First-principles data

Sc4SiS2 [Cmcm], (100) surface plane, top layer Sc4SiS2, then Sc4SiS2 / DFT-r2SCAN / work function φ: 3.37 eV
TiCoGe [P-62m], (0001) surface plane, top layer Co3Ge2, then Ti3Ge / DFT-r2SCAN / work function φ: 4.77 eV
ZrCuGeP [P4/nmm], (100) surface plane, top layer ZrCuGeP, then ZrCuGeP / DFT-r2SCAN / work function φ: 4.60 eV
Fe3CoSi4 [R3], (10-11) surface, ending in Fe over Si and CoSi / DFT-r2SCAN / work function φ: 4.36 eV
double perovskite La2CoIrO6, (001) surface plane, top layer 2 O, then CoIr / DFT-r2SCAN / work function φ: 4.92 eV
Ca4Rh3H12 [Im-3m], (211) surface plane, top layer H, then H (out of 4 H) and Ca2RhH2 / DFT-r2SCAN / work function φ: 2.78 eV
SrPtIn2 [Cmcm], (100) surface plane, top layer SrPtIn2, then SrPtIn2 / DFT-r2SCAN / work function φ: 3.62 eV
Ca2PdPtZn [Imm2], (011) surface plane, top layer Pd, then Ca / DFT-r2SCAN / work function φ: 3.20 eV